CaCo₃CuB (P6/mmm), -1.5% biaxial strain in the (0001) plane by r²SCAN => density of states within about 0.4 eV of the Fermi level 0.745 states/eV per atom, spin polarisation near the Fermi level -58.65 %, largest spin moment on one atom 1.067 μB
tantalum lead carbide (TaPbC<sub>2</sub>) (#156) by LDA => density of states within about 0.4 eV of the Fermi level 0.352 states/eV per atom
Ti-Ir-Co compound Ti<sub>3</sub>IrCo<sub>2</sub> (#164), uniaxially strained by +3% along [1-100], zero transverse strain by PBEsol => density of states within about 0.4 eV of the Fermi level 1.006 states/eV per atom, spin polarisation near the Fermi level 11.62 %, largest spin moment on one atom 1.194 μB, energy relative to the unstrained cell 9.763 meV/atom, uniaxial stress, positive in tension 8.193 GPa
As<sub>2</sub>In<sub>3</sub>N (#156) by r²SCAN => density of states within about 0.4 eV of the Fermi level 0.106 states/eV per atom
Cu2HgSiSeTe3 (Cc) by WC => density of states within about 0.4 eV of the Fermi level 0.333 states/eV per atom
V12W2SiGe (Fm-3) by r²SCAN => density of states within about 0.4 eV of the Fermi level 0.880 states/eV per atom
Cu-Co-Al compound CuCo<sub>2</sub>Al<sub>3</sub> (#139), sheared by +6.75% between the [100] and [001] axes by HISS => density of states within about 0.4 eV of the Fermi level 0.266 states/eV per atom, energy relative to the unstrained cell 23.74 meV/atom, shear stress 9.765 GPa
AgBiSb<sub>2</sub>Te<sub>4</sub> (#47) by r²SCAN (remark: doubtful) => density of states within about 0.4 eV of the Fermi level 0.467 states/eV per atom
ordered Ti<sub>3</sub>Te<sub>0.5</sub>S<sub>0.5</sub> (#38), Amm2 configuration, 0% heteroatomic pairs by r2SCAN+rVV10 => density of states within about 0.4 eV of the Fermi level 0.809 states/eV per atom
Cd<sub>5</sub>S<sub>2</sub>Se<sub>3</sub>SnTe (#8), sheared by +1.5% between the [010] and [100] axes by r²SCAN => density of states within about 0.4 eV of the Fermi level 0.062 states/eV per atom, energy relative to the unstrained cell 0.531 meV/atom, shear stress 0.468 GPa
Ti-Ga compound Ti<sub>5</sub>Ga<sub>6</sub> (#65) by r²SCAN => density of states within about 0.4 eV of the Fermi level 0.624 states/eV per atom
Ta2MoWSi2C6 (Cm), +2.4% biaxial strain in the (001) plane, other dimensions held by r²SCAN => density of states within about 0.4 eV of the Fermi level 0.406 states/eV per atom, energy relative to the unstrained cell 22.41 meV/atom, mean in-plane stress, positive in tension 11.54 GPa
tin chromium selenide (Sn<sub>2</sub>Cr<sub>3</sub>Se<sub>8</sub>) (#12) by r²SCAN => density of states within about 0.4 eV of the Fermi level 0.273 states/eV per atom, spin polarisation near the Fermi level 10.71 %, largest spin moment on one atom 3.071 μB
As<sub>2</sub>Bi<sub>6</sub>Ge<sub>3</sub>Sb (#12) by vdW-DF2 => density of states within about 0.4 eV of the Fermi level 0.645 states/eV per atom
CuMoO<sub>4</sub>-III (#2), +1% (001) biaxial strain by PBEsol => density of states within about 0.4 eV of the Fermi level 0.335 states/eV per atom, largest spin moment on one atom 0.000 μB
Lu8AsP3Sb4 (I4/mmm) by PBEsol+SOC => density of states within about 0.4 eV of the Fermi level 0.136 states/eV per atom
Cu-Pt compound Cu<sub>5</sub>Pt<sub>7</sub> (#156), at the lattice parameters of Cu<sub>5</sub>Co<sub>7</sub> by r²SCAN => density of states within about 0.4 eV of the Fermi level 0.516 states/eV per atom
Ge<sub>2</sub>HfRu<sub>4</sub>Si<sub>2</sub>Zr<sub>2</sub> (#71), at the lattice parameters of HfZr<sub>2</sub>Ni<sub>4</sub>Ge<sub>2</sub>Si<sub>2</sub> by SOGGA => density of states within about 0.4 eV of the Fermi level 0.533 states/eV per atom
Ni-Ti compound NiTi (#157), uniaxial strain ε = -1% along [0001] by PBEsol => density of states within about 0.4 eV of the Fermi level 1.182 states/eV per atom, largest spin moment on one atom 0.000 μB, energy relative to the unstrained cell 0.453 meV/atom, uniaxial stress, positive in tension -0.886 GPa
VWO5 (C2/c) by LDA => density of states within about 0.4 eV of the Fermi level 0.368 states/eV per atom
Fe-Au-In compound FeAu<sub>2</sub>In (#47) by vdW-DF-C09 => density of states within about 0.4 eV of the Fermi level 0.725 states/eV per atom, largest spin moment on one atom 2.611 μB
Zr2TiTaS8 (P-3m1) by HSE06+D3(BJ) => density of states within about 0.4 eV of the Fermi level 0.226 states/eV per atom
Al<sub>4</sub>Co<sub>5</sub>CuTiW (#47) by r²SCAN => density of states within about 0.4 eV of the Fermi level 0.421 states/eV per atom, spin polarisation near the Fermi level 29.15 %, largest spin moment on one atom 0.970 μB
magnetite (Fe<sub>3</sub>O<sub>4</sub>), uniaxially strained by +2% along [110], zero transverse strain by PBEsol => density of states within about 0.4 eV of the Fermi level 0.517 states/eV per atom, spin polarisation near the Fermi level -70.04 %, largest spin moment on one atom 3.523 μB, energy relative to the unstrained cell 3.070 meV/atom, uniaxial stress, positive in tension 5.163 GPa [experiment: unstrained Fe3O4 (Fd-3m): ordered moment 3.6 μB (single crystal, for Fe, 298 K, B (octahedral) site, possibly 1.2% Ti, room temperature uncertain)]